Calculated properties

Crystal & Space group & Case & Theory & Remark & Formation energy [eV/atom] \\
\hline
intermetallic RuInSn & P4/mbm & superlattice period 1 + 1 & DFT (PBEsol) & - & -0.12 \\
intermetallic NbTaGa & P6$_{3}$/mmc & - & HSE06 hybrid DFT & doubtful: it includes the strain energy of another functional's geometry & -0.26 \\
ordered Hf$_{0.5}$Zr$_{0.5}$S$_{1.75}$Te$_{0.25}$ & Cm & - & rev-vdW-DF2 & - & -1.60 \\
intermetallic Ta$_{6}$AgAu & P4/mmm & superlattice period 2 + 2 & r2SCAN meta-GGA & - & 0.09 \\
calcium cobalt gold germanide (CaCoAuGe$_{2}$) & I$\bar{4}$m2 & - & r2SCAN meta-GGA & - & -0.39 \\
SnTe2 & P63mc & - & optB86b-vdW & doubtful: it includes the strain energy of another functional's geometry & -0.13 \\
FSSc & P4/nmm & - & DFT (PBEsol) & - & -2.80 \\
Ta2Mo2CoIrRh2 & Pmmm & 1 + 1 superlattice & PET-OMat-S (machine-learned potential) & - & -0.29 \\